First-principles data

crystal; space group; functional; result
Nd10SiO4(AsO4)9; I-4; r²SCAN; energy of formation -2.6 eV per atom
Tl4ScIn3S8; #9; r2SCAN+rVV10; "shear modulus 7 GPa; Young's modulus 19 GPa"
Na2Hf8(CN2)5N8; #166; HSE06; "calculated least direct gap 3.76 eV; calculated band gap with spin-orbit coupling 3.56 eV"
K4CuCl5; #11; r²SCAN; "shear modulus 7 GPa; Young's modulus 17 GPa"